DFT results

Formula & Case & Functional & r(P-N) (center to ligand) [Å] & ∠N–P–N [degrees] \\
\hline
gaseous P(NH2)3⁺ & doublet, cation of: triaminophosphine & ωB97X-D3(BJ) & 1.633 & 109 \\
gaseous P(NCO)3 & name: tris(isocyanato)phosphine & ωB97X-D3(BJ) & 1.695 & 98 \\